Computed values

[r2SCAN meta-GGA] Ga2AlP2Sb (Cm), (010) surface, 4.0 Å film: surface formation energy = 0.61 J m-2
[DFT (PBEsol)] ZrP2O7 (Pnnm, orthorhombic), (001)-oriented surface, 10.9 Å thick film: surface formation energy = 1.09 J m-2
[r2SCAN meta-GGA] Cs3H2F (Immm, orthorhombic), (001)-oriented surface, 13.0 Å thick film: surface formation energy = 0.23 J m-2
[HSE06 hybrid DFT] AuAg2In intermetallic (I-4m2, tetragonal), (100)-oriented surface, 8.3 Å thick film (remark: doubtful: it includes the strain energy of another functional's geometry): surface formation energy = 0.81 J m-2
[rev-vdW-DF2] SrMg2PtGa (I4mm), (100) surface, 8.7 Å film (remark: doubtful: it includes the strain energy of another functional's geometry): surface formation energy = 0.96 J m-2
[PET-OMAD-S (machine-learned potential)] Mg5In6Al intermetallic (Immm, orthorhombic), (001)-oriented surface, 13.6 Å thick film: surface formation energy = 0.56 J m-2
[PET-OMat-S (machine-learned potential)] CrCo2 intermetallic (Cmcm, orthorhombic), (001)-oriented surface, 7.8 Å thick film: surface formation energy = 2.71 J m-2
[DFT (PBEsol)] BaNiSnGe2 (barium nickel tin germanide) (I4mm, tetragonal), (100)-oriented surface, 9.1 Å thick film: surface formation energy = 0.77 J m-2